Calculated properties

| Formula | Symmetry | System | Theory | Result |
|---|---|---|---|---|
| trigonal N4Y5 | P-3m1 | (02-27)-oriented surface | DFT-r2SCAN | surface energy 1.05 J/m² |
| rhombohedral Cu3S3TaTe | R3m | - | r²SCAN+rVV10 | calculated Kane energy of the transition across the least direct gap 0.05 eV |
| orthorhombic Bi2Sc5Si2 | Cmce | - | the Boltzmann equation for a metal (on r²SCAN's electron-phonon coupling, with PBEsol's spin-orbit correction) | mean free path of electrons at 300 K in r2SCAN, with any correction for spin-orbit coupling 4.9 nm; phonon-limited resistivity at 300 K 83.02 μΩ cm; resistivity at 300 K of a square wire 8 nm wide in r2SCAN, with any correction for spin-orbit coupling 82.1 μΩ cm; Drude lifetime of the electrons at 300 K in r2SCAN, with any correction for spin-orbit coupling 20.7 fs; ratio of the highest to the lowest resistivity by direction in r2SCAN, with any correction for spin-orbit coupling 4.76; phonon-limited resistivity at 300 K along the best direction in r2SCAN, with any correction for spin-orbit coupling 57.99 μΩ cm |
| rhombohedral N2Nb2Zr | R-3m | - | DFT-r2SCAN | spin polarisation of the current, negative for the minority spin 0.00 %; lowest plasma frequency of any direction 5.16 eV; highest plasma frequency of any direction 5.39 eV; resistivity times mean free path 11.0 10⁻¹⁶ Ω m²; resistivity times mean free path, along the best axis 10.9 10⁻¹⁶ Ω m²; resistivity times mean free path, along the worst axis 11.2 10⁻¹⁶ Ω m² |